First-principles data

Compound; Symmetry; Theory; B_Reuss at 300 K at the r2SCAN+U level [GPa]
NiMgO2; No. 166; r2SCAN+U, Reuss's bound at 300 K; 179
NiMo2O7; R-3; r2SCAN+U, Reuss's bound at 300 K; 14
NiNaBO3; No. 198; r2SCAN+U, Reuss's bound at 300 K; 60.9
Cs2PbMnF6; Fm-3m; r2SCAN+U, Reuss's bound at 300 K; 52.9
SrMnCl4; I41/a; r2SCAN+U, Reuss's bound at 300 K; 33